DFT results

Y$_{6}$In$_{2}$N (Fm$\bar{3}$m)
functional: r2SCAN meta-GGA
interstitial electron count per f.u.: 0.66

SrCa$_{2}$ (Pmmn)
functional: r2SCAN meta-GGA
interstitial electron count per f.u.: 0.08